Computed values

Formula  Case  Method  Remark  Energy of the crystal that it was cut from relative to the bulk β (C2/m) phase [meV per cation]
isolated slab of 2 cation layers cleaved from bulk α-Ga$_{2}$O$_{3}$ (corundum, R$\bar{3}$c) along the (11$\bar{2}$0) plane  indexed with a = 5.0 Å, b = 5.0 Å, c = 13.4 Å, no adsorbates  one-shot HSE06 on r2SCAN+rVV10 orbitals and geometries  not checked against measurements  72.4